Relaxed structures from a DFT study of interstitial H in amorphous In2O3 (in cells of 150 atoms)

They can include metastable forms and reference structures, such as a clean host or a free molecule. Learned potentials proposed many of the starting structures, and made any amorphous part.

A periodic cell (1 H, 60 In and 90 O atoms, charge -1), relaxed in r2SCAN:
151
Lattice="12.582 0 0 0 12.582 0 0 0 12.582" pbc="T T T"
O 5.915 0.829 0.105
O 0.404 9.575 0.15
O 10.892 3.258 0.216
In 6.255 5.785 0.195
In 3.514 8.032 0.19
In 9.53 9.534 0.229
O 2.862 12.207 0.17
In 4.82 11.411 0.331
O 7.617 8.423 0.411
In 8.557 3.656 0.578
O 6.376 3.619 0.824
O 11.982 6.261 0.825
In 9.795 6.494 0.81
O 4.203 5.985 0.864
O 1.532 4.523 0.973
O 8.412 11.21 0.961
In 11.424 12.334 1.078
H 9.398 1.374 1.35
O 4.769 9.494 1.351
O 2.552 1.955 1.645
In 5.112 1.995 1.728
O 10.967 10.44 1.685
O 9.115 2.116 1.919
O 2.11 8.045 1.852
O 9.727 8.21 1.955
O 9.312 4.917 2.133
O 6.665 6.245 2.141
In 11.267 2.89 2.247
O 12.473 1.07 2.274
In 0.948 6.249 2.342
In 6.601 8.395 2.294
In 0.246 9.55 2.321
O 4.484 12.489 2.26
In 2.318 0.092 2.434
O 1.939 10.681 2.701
In 9.049 10.882 2.904
In 2.151 3.535 2.981
In 4.603 5.798 3.028
O 10.066 0.054 3.134
O 4.383 3.365 3.14
O 12.541 4.326 3.062
In 3.447 9.233 3.202
O 6.977 10.281 3.305
O 6.548 1.316 3.408
O 12.353 7.784 3.39
O 2.572 5.556 3.478
O 4.912 7.847 3.539
In 8.017 5.506 3.847
In 10.193 7.985 3.922
In 5.703 11.964 3.872
In 8.725 1.543 3.966
O 7.981 7.678 4.034
In 11.868 0.362 4.276
O 10.884 2.397 4.307
O 12.294 10.752 4.339
O 1.485 0.389 4.437
O 5.927 5.101 4.49
O 8.068 3.421 4.63
O 3.927 10.943 4.632
In 5.801 2.914 4.715
O 10.104 5.955 4.719
O 9.416 9.985 4.727
O 1.78 3.202 5.024
In 11.529 4.358 4.974
O 2.236 8.812 5.05
In 7.263 9.249 5.277
In 1.725 10.964 5.258
In 0.515 7.645 5.437
O 0.421 5.636 5.621
O 4.669 1.304 5.741
O 6.501 11.256 5.778
O 11.159 8.271 5.895
In 2.463 1.565 6.004
In 11.011 10.405 6.134
O 10.734 12.572 6.177
O 7.957 5.694 6.33
In 8.359 12.535 6.29
In 2.078 4.697 6.442
O 5.662 8.036 6.384
In 5.82 5.744 6.466
O 3.703 5.94 6.596
In 9.612 6.921 6.633
In 4.548 11.534 6.64
In 3.444 8.006 6.736
O 6.204 3.515 6.771
In 8.429 3.7 6.766
O 10.719 3.77 6.89
O 8.417 8.602 6.941
O 2.584 12.297 6.892
O 0.403 10.835 6.98
O 1.292 7.709 7.443
O 8.861 1.716 7.527
O 3.614 9.895 7.529
In 11.103 1.639 7.585
O 0.631 1.719 7.564
O 3.197 2.986 7.575
In 5.097 2.053 7.825
O 8.304 11.302 7.944
In 6.825 8.243 8.152
O 0.838 4.665 8.257
O 10.862 9.762 8.344
O 5.201 12.554 8.32
In 0.405 9.355 8.41
O 6.166 6.236 8.528
O 10.296 6.544 8.529
In 1.173 12.433 8.496
In 11.175 4.66 8.844
O 8.715 4.235 8.898
O 3.312 7.579 9.086
In 1.793 2.986 9.19
O 11.58 0.104 9.262
O 5.872 9.655 9.338
In 9.913 11.414 9.32
In 6.718 11.694 9.348
In 1.39 6.429 9.44
O 6.312 2.203 9.493
In 3.672 9.618 9.544
In 8.487 2.236 9.586
O 10.754 2.661 9.551
O 1.622 10.654 9.626
In 10.167 8.243 9.773
O 2.286 1.053 9.899
In 4.58 6.138 9.857
O 8.001 7.744 9.917
O 12.539 8.065 9.917
In 7.758 5.65 9.964
O 8.388 0.154 10.145
O 2.915 4.828 10.064
O 12.193 5.519 10.514
O 9.328 10.034 10.761
O 5.942 4.844 10.88
In 11.565 1.461 11.061
O 0.733 2.822 11.178
In 6.751 9.008 11.246
In 5.874 2.713 11.444
O 5.272 7.46 11.469
O 6.393 11.114 11.465
O 8.057 2.357 11.63
O 3.457 9.842 11.565
O 2.016 6.866 11.664
In 1.553 10.932 11.719
O 10.459 7.835 11.841
In 2.218 1.502 12.036
O 8.389 5.522 12.05
In 0.035 7.682 11.959
O 0.303 0.083 12.091
O 3.864 2.865 12.051
In 7.945 0.144 12.21
In 12.452 4.472 12.249
In 3.022 4.803 12.19
O 10.108 0.565 12.332

A periodic cell (1 H, 60 In and 90 O atoms, charge -1), relaxed in HSE06:
151
Lattice="12.582 0 0 0 12.582 0 0 0 12.582" pbc="T T T"
O 5.987 0.822 0.114
O 2.914 12.195 0.136
In 6.252 5.743 0.214
In 3.507 8.014 0.182
In 9.539 9.542 0.223
O 0.428 9.57 0.155
O 10.837 3.381 0.314
In 4.854 11.419 0.324
O 7.621 8.497 0.42
In 8.612 3.657 0.57
O 6.421 3.603 0.823
O 4.198 5.962 0.848
O 11.989 6.274 0.816
In 9.806 6.501 0.816
O 8.498 11.27 0.937
O 1.512 4.524 0.954
In 11.424 12.344 0.998
O 4.762 9.509 1.334
H 9.32 1.317 1.607
O 2.37 1.92 1.636
O 10.987 10.48 1.676
In 5.3 1.967 1.774
O 2.134 8.028 1.851
O 9.766 8.226 1.945
O 9.084 2.162 2.004
O 9.225 4.984 2.142
O 6.607 6.288 2.136
O 12.358 1.056 2.272
In 11.273 2.885 2.281
In 0.948 6.239 2.329
In 6.58 8.426 2.275
In 0.235 9.562 2.317
O 4.529 12.508 2.252
In 2.392 0.08 2.461
O 1.934 10.687 2.666
In 9.06 10.891 2.897
In 2.176 3.514 2.967
In 4.595 5.862 3.026
O 4.391 3.257 3.119
O 12.542 4.33 3.078
O 9.987 0.078 3.187
In 3.422 9.247 3.188
O 6.997 10.295 3.283
O 2.591 5.529 3.417
O 12.371 7.794 3.384
O 6.572 1.295 3.467
O 4.902 7.896 3.537
In 7.983 5.524 3.85
In 10.193 7.983 3.912
In 5.717 11.943 3.879
O 7.971 7.684 4.012
In 8.733 1.582 4.062
In 11.841 0.347 4.251
O 10.89 2.421 4.34
O 12.297 10.763 4.331
O 1.477 0.392 4.424
O 5.886 5.102 4.48
O 3.904 10.981 4.609
In 5.775 2.917 4.738
O 8.038 3.455 4.665
O 10.092 5.977 4.734
O 9.432 9.963 4.7
O 1.866 3.214 5.022
In 11.518 4.394 4.977
O 2.227 8.827 5.047
In 7.263 9.235 5.265
In 1.709 10.975 5.255
In 0.513 7.649 5.439
O 0.443 5.64 5.608
O 4.664 1.317 5.771
O 6.469 11.206 5.768
O 11.159 8.275 5.88
In 2.462 1.561 6.007
In 11.02 10.407 6.114
O 10.752 12.57 6.171
O 7.941 5.711 6.344
In 8.334 12.547 6.312
O 5.654 8.013 6.388
In 2.079 4.692 6.455
In 5.804 5.746 6.466
O 3.69 5.947 6.566
In 9.603 6.938 6.635
In 4.539 11.532 6.637
In 3.432 8.004 6.729
O 6.186 3.53 6.78
In 8.412 3.727 6.789
O 10.716 3.798 6.891
O 8.389 8.595 6.931
O 2.578 12.29 6.88
O 0.406 10.814 6.975
O 1.293 7.727 7.435
O 8.871 1.746 7.536
In 11.102 1.654 7.546
O 3.644 9.881 7.529
O 0.625 1.709 7.556
O 3.195 2.966 7.601
In 5.099 2.056 7.836
O 8.291 11.306 7.944
In 6.813 8.224 8.149
O 0.863 4.666 8.264
O 10.858 9.747 8.331
O 5.232 12.552 8.298
In 0.391 9.346 8.413
O 6.148 6.229 8.544
O 10.304 6.552 8.516
In 1.171 12.419 8.477
In 11.166 4.66 8.841
O 8.71 4.246 8.924
O 3.306 7.55 9.085
O 11.578 0.072 9.209
In 1.789 2.982 9.195
O 5.871 9.632 9.34
In 9.905 11.399 9.296
In 6.709 11.671 9.354
O 6.309 2.213 9.501
O 10.773 2.649 9.521
In 1.39 6.416 9.466
In 3.663 9.581 9.532
In 8.492 2.237 9.585
O 1.617 10.644 9.617
In 10.171 8.233 9.778
O 2.227 1.053 9.903
In 4.575 6.13 9.879
O 7.997 7.742 9.914
O 12.542 8.048 9.918
In 7.739 5.651 9.985
O 8.376 0.147 10.123
O 2.918 4.822 10.092
O 12.191 5.486 10.502
O 9.395 10.035 10.758
In 11.64 1.391 10.947
O 5.937 4.836 10.896
O 0.707 2.801 11.195
In 6.731 8.986 11.247
In 5.878 2.704 11.453
O 5.276 7.445 11.481
O 3.447 9.796 11.539
O 6.395 11.095 11.456
O 8.072 2.37 11.621
O 2.003 6.865 11.661
In 1.589 10.912 11.716
O 10.461 7.832 11.842
In 0.038 7.692 11.962
O 0.339 0.046 12.066
In 2.213 1.488 12.055
O 3.865 2.838 12.053
O 8.373 5.537 12.063
In 8.009 0.174 12.181
O 10.174 0.596 12.226
In 12.433 4.465 12.246
In 3.021 4.768 12.204

A periodic cell (60 In and 90 O atoms), relaxed in r2SCAN:
150
Lattice="12.582 0 0 0 12.582 0 0 0 12.582" pbc="T T T"
O 11.078 3.121 0.072
O 6.146 0.864 0.161
In 6.372 5.822 0.227
In 3.567 8.025 0.201
O 0.249 9.932 0.234
O 3.015 12.237 0.201
In 9.424 9.543 0.355
In 4.98 11.485 0.417
O 7.565 8.438 0.477
In 8.723 3.624 0.59
In 11.625 11.949 0.66
O 12.038 6.299 0.796
In 9.878 6.483 0.809
O 6.541 3.649 0.852
O 4.269 6.008 0.872
O 1.593 4.601 0.966
O 8.425 11.331 1.049
O 4.753 9.55 1.403
O 9.245 1.799 1.598
O 1.953 1.915 1.621
In 5.281 2.08 1.703
O 2.04 8.124 1.775
O 10.831 10.525 1.927
O 9.765 8.157 1.968
In 11.41 2.564 2.065
O 9.348 4.896 2.136
O 6.66 6.27 2.193
O 4.518 0.065 2.309
O 12.063 0.58 2.278
In 0.953 6.305 2.328
In 6.551 8.433 2.348
In 2.372 0.11 2.452
In 0.173 9.66 2.505
O 1.937 10.721 2.791
In 2.089 3.549 2.943
O 12.485 4.185 2.937
O 4.286 3.342 3.047
In 4.558 5.816 3.028
In 8.957 11.048 3.025
In 3.431 9.268 3.209
O 6.54 1.478 3.44
O 12.351 7.812 3.423
O 6.912 10.325 3.366
O 2.525 5.583 3.481
O 4.851 7.848 3.55
In 8.676 1.94 3.555
In 7.996 5.584 3.83
In 10.174 8.048 3.949
In 5.724 12.09 3.95
O 7.952 7.743 4.037
O 10.849 2.282 4.151
O 8.858 0.068 4.321
In 11.844 0.295 4.355
O 1.444 0.409 4.447
O 12.265 10.746 4.433
O 5.858 5.095 4.485
O 8.08 3.547 4.616
In 5.671 2.969 4.726
O 10.079 5.991 4.692
O 3.995 10.973 4.67
In 11.464 4.338 4.811
O 9.442 9.991 4.768
O 1.814 3.217 5
O 2.222 8.839 5.062
In 7.263 9.289 5.311
In 1.755 10.984 5.316
O 0.361 5.614 5.537
In 0.51 7.635 5.478
O 4.675 1.287 5.707
O 6.613 11.392 5.833
O 11.161 8.268 5.948
In 2.454 1.583 6.011
O 10.789 12.542 6.242
O 7.934 5.736 6.306
In 11.01 10.361 6.286
In 2.048 4.738 6.389
O 5.683 8.062 6.395
In 8.497 12.394 6.374
In 5.8 5.755 6.467
O 3.688 5.969 6.534
In 9.614 6.92 6.644
O 6.208 3.514 6.745
In 8.431 3.732 6.721
In 3.444 8.022 6.745
In 4.595 11.546 6.686
O 10.74 3.748 6.787
O 2.618 12.313 6.898
O 8.446 8.632 6.953
O 0.431 10.823 7.025
O 8.818 1.688 7.363
O 0.691 1.746 7.548
O 3.252 3.016 7.534
O 1.285 7.722 7.474
O 3.637 9.906 7.539
In 11.155 1.641 7.556
In 5.121 2.058 7.834
O 8.431 11.309 8.104
O 0.916 4.715 8.244
In 6.87 8.201 8.163
O 5.299 12.577 8.327
O 6.184 6.2 8.532
O 10.322 6.554 8.534
In 0.441 9.375 8.489
O 10.898 9.819 8.513
In 1.228 12.462 8.525
O 8.727 4.212 8.821
In 11.235 4.668 8.758
O 3.34 7.554 9.084
O 11.658 0.137 9.209
In 1.883 3.031 9.162
O 5.916 9.636 9.306
In 8.493 2.207 9.483
O 6.327 2.298 9.491
O 10.774 2.669 9.451
In 1.4 6.452 9.522
In 6.752 11.681 9.452
In 3.742 9.586 9.552
O 1.702 10.685 9.634
In 9.965 11.491 9.625
In 10.181 8.244 9.838
O 2.421 1.105 9.875
In 4.629 6.149 9.894
O 8.036 7.682 9.927
In 7.804 5.593 9.967
O 0.001 8.111 10.023
O 8.319 0.225 10.244
O 2.998 4.808 10.151
O 12.187 5.497 10.457
O 5.991 4.852 10.938
O 9.154 9.99 10.853
In 11.705 1.553 10.97
O 0.867 2.899 11.118
In 6.821 9.013 11.233
O 8.213 2.486 11.545
In 5.998 2.724 11.471
O 5.324 7.469 11.481
O 6.303 11.039 11.471
O 3.445 9.764 11.563
O 1.996 6.923 11.684
In 1.726 10.969 11.719
O 10.363 0.124 11.822
O 10.525 7.949 11.914
O 0.513 0.165 11.959
In 2.291 1.519 12.031
O 8.482 5.53 12.052
In 0.103 7.888 12.087
In 12.543 4.529 12.213
In 3.136 4.755 12.245
O 4.01 2.798 12.321
In 8.284 0.445 12.42
